DFT results

Calculations on Ti on Si's site at the Si core of the 30° Shockley partial in SiC (space group F-43m) (Burgers vector 1/6⟨112⟩, line along ⟨110⟩, glide plane (111), core structure: glide set, with its core atoms paired along the line, one defect per 12.3 Å of line) with r²SCAN yield a dNN(Ti) at the dislocation core, q = 0 of 2.02 Å, a Löwdin charge on Ti at the dislocation core in charge state 0 of 1.20 e, a lowest-energy site to core center distance (q = 0) of 2.5 Å and an excess Voronoi cell volume in the defect-free core at its preferred segregation site (charge state 0) of 5.8 %.